## Ni12AlSb3 [P4/mmm]
HSE06 results
volume: 12.1 Å³/atom